Computed values

A (100)-oriented surface of H1 In1 O5 Se1 (space group P2_1/c) was studied in HSE06, as a correction to r2SCAN+rVV10, where its ionization energy I from DFT-HSE06 equals 9.32 eV and its depth of the HSE06 conduction band edge below the vacuum level at the most stable surface equals 4.77 eV.